Relaxed structures from a DFT study of Y on Al's site in Ga7AlAs8 (F-43m)

They can include metastable forms and reference structures, such as a clean host or a free molecule. Learned potentials proposed many of the starting structures, and made any amorphous part.

A periodic cell (Al3As32Ga28Y), relaxed in r2SCAN with forces of up to 0.14 eV/Å left:
64
Lattice="0 11.3396 0 -11.3396 0 0 0 0 11.3396" pbc="T T T"
Al -0.012 5.669 0.012
Al -5.666 11.323 0.011
As -7.092 1.394 1.378
As -1.412 1.418 1.411
As -9.942 4.243 1.38
As -4.24 4.257 1.408
As -7.08 7.096 1.408
As -1.402 7.102 1.403
As -9.918 9.924 1.411
As -4.234 9.934 1.402
Ga -8.502 0.004 2.827
Ga -2.829 0.004 2.828
Ga -11.333 2.835 2.828
Ga -5.658 2.787 2.771
Ga -8.553 5.679 2.771
Ga -2.808 5.693 2.806
Ga -11.332 8.508 2.828
Ga -5.645 8.529 2.806
As -7.231 4.105 4.062
As -9.957 1.379 4.244
As -4.251 1.415 4.25
As -1.41 4.257 4.239
As -4.181 7.158 4.181
As -7.08 9.927 4.238
As -1.403 9.934 4.232
As -9.921 7.087 4.251
Ga -8.546 2.788 5.64
Ga -2.806 8.528 5.645
Ga -2.771 2.786 5.657
Y -5.752 5.582 5.748
Ga -11.337 5.668 5.667
Ga -8.548 8.565 5.659
Ga -5.666 11.337 5.666
Al -0.013 11.323 5.664
As -7.078 1.429 7.077
As -1.379 1.393 7.091
As -9.905 4.257 7.077
As -1.408 7.097 7.08
As -4.237 9.927 7.08
As -9.942 9.957 7.092
As -4.064 4.107 7.228
As -7.228 7.27 7.228
Ga -8.497 0.016 8.498
Ga -2.827 0.004 8.502
Ga -11.32 2.838 8.495
Ga -5.641 2.789 8.543
Ga -8.544 5.693 8.545
Ga -2.771 5.677 8.549
Ga -11.331 8.508 8.503
Ga -5.657 8.564 8.548
As -9.92 1.416 9.92
As -1.379 4.243 9.941
As -7.077 4.258 9.905
As -4.25 7.087 9.92
As -1.412 9.923 9.917
As -7.092 9.955 9.94
As -4.246 1.379 9.957
As -9.956 7.089 9.957
Ga -11.337 -0.001 11.335
Ga -8.497 2.839 11.319
Ga -2.828 2.835 11.332
Ga -5.668 5.67 11.336
Ga -8.502 8.508 11.331
Ga -2.829 8.507 11.331

A periodic cell (Al3As32Ga28Y, charge +2), relaxed in r2SCAN:
64
Lattice="0 11.3396 0 -11.3396 0 0 0 0 11.3396" pbc="T T T"
Ga -2.824 2.837 0.007
Ga -8.502 8.515 0.007
Al -0.02 5.673 0.058
Al -5.667 11.319 0.058
As -7.086 1.444 1.392
As -1.408 1.411 1.421
As -9.895 4.253 1.392
As -4.249 4.267 1.421
As -7.072 7.091 1.421
As -1.464 7.079 1.433
As -9.929 9.932 1.421
As -4.26 9.876 1.433
Ga -8.503 0.037 2.792
Ga -11.303 2.837 2.792
Ga -5.67 2.834 2.802
Ga -8.505 5.67 2.802
Ga -0.033 8.505 2.8
Ga -2.835 11.306 2.8
Ga -2.886 5.693 2.882
Ga -5.646 8.454 2.882
As -9.939 1.401 4.244
As -4.243 1.398 4.212
As -7.125 4.214 4.178
As -1.375 4.262 4.215
As -9.941 7.096 4.212
As -1.429 9.911 4.238
As -7.077 9.964 4.215
As -4.329 7.011 4.374
Ga -2.709 2.732 5.542
Ga -8.608 8.63 5.542
Ga -8.517 2.822 5.607
Ga -2.853 8.486 5.623
Al -0.017 11.323 5.622
Ga -5.664 0.014 5.655
Ga -11.326 5.676 5.655
Y -5.841 5.498 6.232
As -7.071 1.438 7.073
As -1.357 1.38 7.108
As -9.902 4.268 7.073
As -1.395 7.104 7.064
As -4.236 9.944 7.064
As -9.96 9.983 7.108
As -3.875 3.941 7.271
As -7.399 7.465 7.27
Ga -8.492 0.029 8.491
Ga -2.828 -0.001 8.494
Ga -11.31 2.848 8.491
Ga -5.609 2.757 8.536
Ga -8.582 5.73 8.536
Ga -2.724 5.677 8.526
Ga -0.001 8.512 8.493
Ga -5.662 8.616 8.526
As -9.912 1.427 9.924
As -7.051 4.288 9.868
As -4.257 7.082 9.878
As -1.42 9.92 9.924
As -4.224 1.362 9.99
As -1.362 4.229 9.975
As -9.977 7.115 9.99
As -7.11 9.978 9.975
Ga -11.337 0.002 11.322
Ga -8.485 2.854 11.29
Ga -5.658 5.682 11.325
Ga -2.841 8.498 11.329

A periodic cell (Al3As32Ga28Y), relaxed in r2SCAN with forces of up to 0.33 eV/Å left:
64
Lattice="0 11.3396 0 -11.3396 0 0 0 0 11.3396" pbc="T T T"
Al -0.057 5.67 0.036
Ga -2.838 8.501 0.016
Al -5.67 11.283 0.037
As -7.105 1.385 1.344
As -9.953 4.24 1.345
As -1.427 1.395 1.409
As -4.247 4.245 1.375
As -7.092 7.092 1.375
As -9.947 9.913 1.406
As -1.477 7.065 1.459
As -4.274 9.862 1.459
Ga -5.651 2.759 2.713
Ga -8.575 5.689 2.718
Ga 0 2.829 2.792
Ga -0.037 8.501 2.825
Ga -8.514 11.338 2.794
Ga -2.842 11.307 2.824
Ga -2.926 5.67 2.896
Ga -5.668 8.413 2.898
As -7.231 4.105 3.945
As -9.994 1.348 4.216
As -4.243 1.422 4.225
As -1.398 4.253 4.221
As -9.921 7.097 4.222
As -7.088 9.942 4.221
As -1.48 9.864 4.259
As -4.426 6.91 4.403
Ga -8.555 2.786 5.542
Ga -5.66 0.005 5.644
Ga -2.733 2.766 5.626
Ga -11.334 5.678 5.645
Ga -2.924 8.413 5.644
Ga -8.577 8.605 5.625
Al -0.053 11.283 5.652
Y -6.153 5.181 6.138
As -7.054 1.471 7.036
As -9.873 4.281 7.038
As -1.369 1.383 7.081
As -1.401 7.094 7.074
As -4.243 9.939 7.075
As -9.951 9.971 7.084
As -3.96 4.112 7.209
As -7.23 7.38 7.209
Ga -2.816 -0.001 8.498
Ga -8.491 0.051 8.464
Ga -11.295 2.846 8.465
Ga -5.557 2.789 8.53
Ga -8.553 5.779 8.527
Ga 0 8.523 8.497
Ga -2.736 5.688 8.565
Ga -5.653 8.605 8.565
As -7.059 4.281 9.85
As -9.918 1.423 9.899
As -1.362 4.234 9.934
As -4.24 7.1 9.904
As -1.423 9.915 9.927
As -7.108 9.979 9.934
As -4.239 1.349 9.974
As -9.99 7.1 9.973
Ga 0 0.003 11.322
Ga -2.814 2.826 11.321
Ga -8.49 2.852 11.276
Ga -5.661 5.676 11.31
Ga -8.514 8.525 11.322

A periodic cell (Al3As32Ga28Y), relaxed in r2SCAN with forces of up to 0.15 eV/Å left:
64
Lattice="0 11.3396 0 -11.3396 0 0 0 0 11.3396" pbc="T T T"
Al -0.022 5.655 0.021
Ga -2.827 8.492 0.003
Al -5.664 11.296 0.024
As -7.094 1.373 1.369
As -1.413 1.399 1.413
As -9.949 4.227 1.372
As -4.243 4.239 1.401
As -7.087 7.08 1.402
As -1.418 7.076 1.42
As -9.924 9.91 1.412
As -4.243 9.899 1.421
Ga -11.335 2.821 2.824
Ga -5.659 2.762 2.754
Ga -8.561 5.662 2.756
Ga -2.83 5.668 2.828
Ga -5.654 8.489 2.827
Ga -0.002 8.495 2.827
Ga -8.502 11.327 2.82
Ga -2.83 11.321 2.827
As -7.249 4.071 4.021
As -9.97 1.35 4.235
As -4.241 1.409 4.242
As -1.403 4.242 4.243
As -9.915 7.081 4.241
As -4.225 7.094 4.227
As -7.081 9.917 4.24
As -1.421 9.902 4.241
Ga -8.552 2.762 5.617
Ga -2.754 2.763 5.659
Ga -11.33 5.663 5.662
Ga -2.827 8.492 5.652
Ga -8.558 8.567 5.657
Ga -5.659 11.33 5.659
Al -0.021 11.295 5.663
Y -5.826 5.486 5.824
As -7.07 1.419 7.071
As -1.369 1.372 7.091
As -9.896 4.248 7.066
As -1.404 7.079 7.085
As -9.947 9.948 7.094
As -4.24 9.919 7.082
As -7.245 7.295 7.244
As -4.024 4.069 7.25
Ga -8.495 0.007 8.493
Ga -11.313 2.83 8.491
Ga -8.549 5.696 8.55
Ga -11.333 8.499 8.504
Ga -2.82 11.329 8.502
Ga -5.619 2.761 8.555
Ga -2.757 5.661 8.56
Ga -5.659 8.568 8.557
As -9.915 1.409 9.915
As -7.066 4.249 9.898
As -1.371 4.226 9.948
As -4.241 7.082 9.913
As -1.414 9.907 9.924
As -7.094 9.951 9.947
As -4.237 1.349 9.971
As -9.966 7.079 9.966
Ga -8.492 2.832 11.313
Ga -2.823 2.82 11.334
Ga -5.661 5.664 11.331
Ga -8.505 8.501 11.331
Ga -11.334 11.33 11.332

A periodic cell (Al7As64Ga56Y), relaxed in r2SCAN:
128
Lattice="-11.3396 0 11.3396 0 11.3396 11.3396 -11.3396 11.3396 0" pbc="T T T"
Ga -2.834 2.832 0.002
Ga -8.506 8.504 0.003
As -1.418 1.416 1.417
As -4.252 4.252 1.418
As -7.086 7.086 1.416
As -9.922 9.921 1.419
Ga -2.835 0.001 2.835
Ga -0.003 2.832 2.834
Ga -11.338 8.503 2.835
Ga -8.506 11.337 2.834
As -12.73 9.949 4.246
As -9.952 12.727 4.248
As -4.255 1.416 4.254
As -7.086 4.253 4.253
As -1.418 4.252 4.252
As -9.923 7.085 4.253
As -4.253 7.086 4.252
As -7.087 9.921 4.251
Al -5.669 5.67 5.668
Ga -14.13 8.548 5.661
Ga -8.505 8.505 5.672
Al -11.341 11.338 5.678
Ga -5.669 11.339 5.668
Ga -8.549 14.128 5.659
Ga -14.174 14.173 5.672
As -7.087 1.416 7.086
As -9.922 4.251 7.088
As -4.254 4.254 7.085
As -12.759 7.087 7.089
As -7.086 7.085 7.085
As -1.416 7.086 7.085
As -15.591 9.919 7.09
As -9.923 9.922 7.088
As -4.252 9.921 7.087
As -12.756 12.755 7.087
As -7.088 12.756 7.087
As -9.921 15.591 7.088
Ga -8.506 0.002 8.506
Ga -11.339 2.832 8.506
Ga -14.132 5.657 8.547
Ga -8.505 5.672 8.505
Ga -11.336 8.503 8.504
Ga -5.673 8.504 8.505
Ga -0.003 8.504 8.506
Ga -14.174 11.342 8.504
Ga -8.504 11.336 8.503
Ga -2.835 11.337 8.505
Ga -5.659 14.13 8.546
Ga -17.007 14.174 8.504
Ga -11.342 14.174 8.504
Ga -14.174 17.006 8.504
Ga -17.021 8.554 8.556
Ga -8.555 17.018 8.554
As -9.924 1.416 9.923
As -7.088 4.251 9.922
As -15.591 7.089 9.92
As -9.923 7.087 9.923
As -4.254 7.085 9.922
As -12.757 9.921 9.92
As -7.089 9.922 9.923
As -1.419 9.921 9.922
As -15.592 12.757 9.922
As -9.922 12.756 9.922
As -12.756 15.59 9.922
As -7.088 15.591 9.921
As -12.73 4.246 9.95
As -18.434 9.956 9.956
As -4.249 12.729 9.95
As -9.956 18.431 9.955
Ga -8.506 2.832 11.338
Ga -17.008 5.67 11.337
Al -11.34 5.678 11.338
Ga -5.671 5.668 11.341
Ga -14.174 8.504 11.341
Ga -8.504 8.503 11.336
Ga -2.835 8.503 11.337
Al -17 11.342 11.341
Ga -11.338 11.337 11.339
Al -5.678 11.338 11.339
Ga -0.001 11.337 11.34
Ga -14.173 14.173 11.335
Ga -8.504 14.174 11.341
Al -11.343 17 11.342
As -9.953 4.245 12.727
As -4.247 9.95 12.729
As -18.431 12.728 12.728
As -12.731 18.43 12.73
As -12.755 7.087 12.755
As -7.089 7.087 12.759
As -15.59 9.922 12.755
As -9.92 9.92 12.758
As -12.756 12.756 12.755
As -7.087 12.755 12.755
As -15.591 15.588 12.756
As -9.922 15.59 12.756
Ga -8.55 5.656 14.129
Ga -5.66 8.548 14.129
Ga -17.018 14.128 14.13
Ga -14.129 17.013 14.129
Ga -14.173 5.673 14.173
Ga -17.006 8.505 14.172
Ga -11.342 8.504 14.174
Ga -14.173 11.335 14.172
Ga -8.504 11.342 14.174
Ga -11.335 14.173 14.173
Ga -5.673 14.173 14.174
Ga -8.505 17.006 14.173
As -18.567 15.447 15.45
As -15.445 18.569 15.445
As -9.92 7.089 15.59
As -12.756 9.923 15.59
As -7.09 9.918 15.591
As -15.59 12.755 15.589
As -9.922 12.756 15.591
As -12.756 15.588 15.591
Ga -11.337 5.67 17.007
Ga -14.173 8.505 17.005
Ga -8.556 8.554 17.022
Al -11.342 11.342 16.999
Ga -14.132 14.129 17.017
Ga -8.504 14.173 17.007
Y -17.019 17.022 17.013
Ga -11.341 17.008 17.01
Ga -17.01 22.675 17.01
As -9.957 9.956 18.434
As -12.73 12.729 18.431
As -15.454 15.452 18.562
As -18.582 18.58 18.583

A periodic cell (Al3As32Ga28Y), relaxed in r2SCAN with forces of up to 0.34 eV/Å left:
64
Lattice="0 11.3396 0 -11.3396 0 0 0 0 11.3396" pbc="T T T"
Al -0.051 5.678 0.032
Ga -2.84 8.513 0.013
Al -5.674 11.303 0.033
As -7.11 1.394 1.35
As -1.424 1.408 1.409
As -9.957 4.247 1.354
As -4.246 4.257 1.389
As -7.09 7.104 1.387
As -1.465 7.082 1.448
As -9.942 9.925 1.412
As -4.27 9.889 1.449
Ga -5.657 2.768 2.721
Ga -8.578 5.697 2.725
Ga -8.512 0.007 2.806
Ga -0.004 2.839 2.806
Ga -0.029 8.51 2.826
Ga -2.839 11.325 2.825
Ga -2.896 5.685 2.883
Ga -5.665 8.453 2.883
As -7.247 4.102 3.953
As -9.989 1.364 4.224
As -4.25 1.426 4.229
As -1.404 4.259 4.237
As -9.922 7.106 4.231
As -7.088 9.949 4.232
As -1.464 9.889 4.253
As -4.373 6.977 4.36
Ga -8.558 2.8 5.567
Ga -2.75 2.77 5.638
Ga -8.577 8.609 5.638
Ga -5.665 0.014 5.655
Ga -11.336 5.687 5.653
Ga -2.897 8.456 5.65
Al -0.05 11.304 5.656
Y -6.058 5.295 6.038
As -7.07 1.469 7.046
As -9.886 4.283 7.049
As -1.373 1.394 7.087
As -1.406 7.104 7.079
As -4.247 9.946 7.081
As -9.959 9.981 7.087
As -3.978 4.109 7.228
As -7.244 7.379 7.231
Ga -2.823 0.012 8.5
Ga -8.498 0.05 8.474
Ga -5.592 2.8 8.531
Ga -11.305 2.854 8.477
Ga -8.555 5.763 8.533
Ga -0.001 8.529 8.499
Ga -2.746 5.696 8.567
Ga -5.658 8.611 8.569
As -9.923 1.429 9.904
As -1.371 4.245 9.941
As -7.067 4.288 9.867
As -4.247 7.107 9.91
As -1.426 9.927 9.925
As -7.11 9.986 9.942
As -4.248 1.368 9.969
As -9.985 7.107 9.972
Ga -0.001 0.008 11.327
Ga -2.822 2.835 11.326
Ga -8.497 2.859 11.283
Ga -5.664 5.683 11.322
Ga -8.514 8.529 11.328

A periodic cell (Al3As32Ga28Y), relaxed in HSE06:
64
Lattice="0 11.3396 0 -11.3396 0 0 0 0 11.3396" pbc="T T T"
Al -0.011 5.669 0.009
Al -5.667 11.324 0.009
As -7.09 1.391 1.378
As -1.414 1.419 1.412
As -9.945 4.247 1.379
As -4.241 4.254 1.406
As -7.081 7.095 1.407
As -1.401 7.095 1.4
As -9.917 9.923 1.411
As -4.241 9.935 1.401
Ga -8.503 0.005 2.827
Ga -2.828 -0.001 2.827
Ga -11.332 2.834 2.827
Ga -5.662 2.787 2.769
Ga -8.55 5.675 2.77
Ga -2.806 5.686 2.805
Ga -11.336 8.509 2.826
Ga -5.65 8.53 2.806
As -7.241 4.095 4.062
As -9.959 1.377 4.245
As -4.244 1.419 4.243
As -1.407 4.254 4.24
As -9.917 7.091 4.243
As -4.165 7.171 4.166
As -7.082 9.929 4.241
As -1.401 9.934 4.24
Ga -8.551 2.784 5.643
Ga -5.663 0.002 5.661
Ga -2.77 2.786 5.66
Y -5.748 5.587 5.746
Ga -11.334 5.672 5.662
Ga -2.806 8.53 5.651
Ga -8.549 8.565 5.661
Al -0.011 11.324 5.667
As -7.076 1.427 7.076
As -1.379 1.392 7.09
As -9.909 4.259 7.076
As -1.407 7.094 7.08
As -4.242 9.929 7.081
As -9.943 9.956 7.09
As -4.063 4.097 7.238
As -7.238 7.272 7.238
Ga -8.497 0.014 8.496
Ga -2.827 0.004 8.501
Ga -11.322 2.839 8.496
Ga -5.642 2.785 8.55
Ga -8.55 5.693 8.55
Ga -2.771 5.675 8.549
Ga -11.332 8.508 8.501
Ga -5.66 8.564 8.549
As -9.916 1.419 9.916
As -1.379 4.246 9.943
As -7.077 4.258 9.908
As -4.244 7.091 9.918
As -1.411 9.924 9.918
As -7.09 9.956 9.942
As -4.245 1.377 9.957
As -9.958 7.091 9.957
Ga -11.335 0.002 11.336
Ga -8.497 2.839 11.323
Ga -2.828 2.834 11.33
Ga -5.664 5.672 11.334
Ga -8.501 8.508 11.33
Ga -2.827 8.509 11.336

A periodic cell (Al3As32Ga28Y), relaxed in DD-RSH-CAM with forces of up to 0.13 eV/Å left:
64
Lattice="0 11.3396 0 -11.3396 0 0 0 0 11.3396" pbc="T T T"
Al -0.013 5.668 0.011
Al -5.668 11.323 0.011
As -7.089 1.39 1.375
As -1.413 1.419 1.412
As -9.946 4.248 1.376
As -4.24 4.256 1.406
As -7.08 7.095 1.407
As -1.399 7.095 1.399
As -9.917 9.923 1.411
As -4.241 9.936 1.399
Ga -8.502 0.004 2.827
Ga -2.829 0.001 2.828
Ga -11.332 2.834 2.827
Ga -5.659 2.785 2.767
Ga -8.552 5.678 2.768
Ga -2.806 5.686 2.805
Ga -11.334 8.508 2.827
Ga -5.65 8.53 2.806
As -7.242 4.094 4.058
As -9.963 1.374 4.247
As -4.246 1.42 4.244
As -1.407 4.255 4.24
As -9.917 7.09 4.245
As -4.17 7.166 4.171
As -7.081 9.929 4.24
As -1.4 9.936 4.241
Ga -8.552 2.784 5.643
Ga -5.664 0.001 5.662
Ga -2.769 2.785 5.657
Ga -11.334 5.671 5.663
Ga -2.806 8.53 5.651
Ga -8.551 8.567 5.658
Al -0.013 11.322 5.667
Y -5.753 5.582 5.75
As -7.075 1.429 7.075
As -1.376 1.39 7.088
As -9.906 4.26 7.075
As -1.406 7.094 7.079
As -4.241 9.929 7.08
As -9.945 9.959 7.088
As -4.059 4.096 7.239
As -7.239 7.276 7.239
Ga -8.496 0.016 8.495
Ga -2.827 0.003 8.501
Ga -11.32 2.84 8.495
Ga -11.332 8.508 8.501
Ga -5.642 2.784 8.55
Ga -8.551 5.693 8.55
Ga -2.769 5.678 8.55
Ga -5.657 8.566 8.55
As -9.916 1.419 9.916
As -1.377 4.247 9.944
As -7.076 4.259 9.906
As -4.245 7.09 9.918
As -1.411 9.924 9.917
As -7.088 9.959 9.944
As -4.247 1.373 9.961
As -9.962 7.088 9.961
Ga -11.335 0.001 11.336
Ga -8.496 2.84 11.32
Ga -2.828 2.834 11.33
Ga -5.665 5.671 11.334
Ga -8.501 8.507 11.331
Ga -2.828 8.508 11.334
